Computed values

r²SCAN+U+rVV10 gives güggenite (Cu₂MgO₃) a net magnetic moment μ of 0.00 Bohr magnetons per atom.
rev-vdW-DF2 gives HfSb (Cmcm) a density of 10.96 g/cc, a formation energy with respect to competing phases of -95 meV per atom and an electronic density of states at the Fermi level N(E_F) of 0.59 per eV per atom.
DFT (r2SCAN) predicts that CaB₂C₆ (Amm2) has a density of 2.16 g/cc and a cohesive energy of the solid of 6.89 eV/atom.
r²SCAN+U predicts that MnSn(PO₄)₂ (C2/m) has a computed direct gap E_g^dir of 2.97 eV.
DFT (r2SCAN) predicts that TmCoGa₃ (101) (Pnma) has a surface energy σ of 1.42 J m⁻².
DFT-PBEsol gives Nb₄CrSi₃ (I4/mcm) an atomic volume of 14.8 Å³ per atom.
PBEsol+DMFT at 600 K with a fixed double counting gives Co₂ZnSi (P4/mmm) a share of the density of states projected onto magnetic ions at the poorer gap edge in dynamical mean-field theory (0 if there is no gap or a wide band sets it) of 0.00 %.
DFT (r2SCAN) gives Nb₃Fe₈Al (P3m1) a bulk modulus B_0 of 162 GPa.